Computed values

[r2SCAN+rVV10] Bi₄Te in #8: magnetic moment = 0.0 μB per atom